Compound; Space group; Functional; Shear modulus [GPa]; Young's modulus [GPa]; expt.
tetragonal bismuth oxyselenide; I4/mmm; r²SCAN+D4; 31; 83; Young's modulus = 59.9 GPa
Tm2Ru2Sn; P4/mbm; r2SCAN; 42; 113; -
orthorhombic TaZr2Si2; Cmmm; r2SCAN; 112; 273; -
Zr3Ge2As; I-4m2; r2SCAN; 59; 153; -
orthorhombic GaIrSc; Pnma; r2SCAN; 36; 101; -
hexagonal TcTiSi; P-62m; LDA; 133; 335; -
BaMgGeO4; P63; r2SCAN; 32; 82; -
orthorhombic perovskite calcium iridate; -; r2SCAN; 52; 139; -
NaPtGa2; Cmcm; r²SCAN+rVV10; 24; 64; -
monoclinic Sn5O8; P2_1/c; r²SCAN+rVV10; 50; 119; -
monoclinic Cd31CmPTe23S8; Cm; r²SCAN+rVV10; 14; 37; -
layered lithium niobite; -; r2SCAN; 87; 221; -
Na2Ba4(O2)5; C2/m; r2SCAN; 35; 90; -
hexagonal W4TaC5; P6_3/mmc; r2SCAN; 271; 658; -
tetragonal Al4InN5; I-4; r2SCAN; 113; 283; -
AgAsS2; P-1; r²SCAN+rVV10; 13; 35; -
K3NaZn12O14; Pm; r²SCAN+rVV10; 33; 88; -
monoclinic WTi2O7; C2/m; r²SCAN+U; 73; 189; -
Rb2S2; P-62m; r²SCAN+rVV10; 8; 22; -
tetragonal Al5Lu2GdO12; I4_1/acd; r²SCAN+rVV10; 114; 287; -
monoclinic Sn16Au4Pd11Os; C2/m; r2SCAN; 34; 93; -
monoclinic Ta5AuBiAg5Cs12Te22Se2; C2; r²SCAN+rVV10; 5; 14; -
trigonal Rh4Zr11B25; P-3m1; r2SCAN; 188; 447; -
PaOBr3; C2/m; r²SCAN+rVV10; 9; 25; -
Ga8Al7Ge2SiAs14; Fmm2; r2SCAN; 40; 101; -
tetragonal Zn11Na2S12; P-4m2; r2SCAN; 35; 89; -
tetragonal TiZrSr2N4; P4mm; r2SCAN; 52; 137; -
monoclinic Pt3IrGe4; P2_1/m; r2SCAN; 70; 186; -
orthorhombic CoNi2NaO4; Cmmm; r²SCAN+U+rVV10; 117; 292; -
rhombohedral PbSrSe2; R-3m; r²SCAN+rVV10; 29; 73; -
orthorhombic Cu3Y2La4P3O6; Cmcm; r2SCAN; 61; 155; -
Hf6O11F2; P-1; r2SCAN; 71; 174; -